Simulation summary

Q: What does PBEsol give for Mo2Ru3Ni (space group Cm)?
A: The volume per atom is 13.6 Å³ per atom.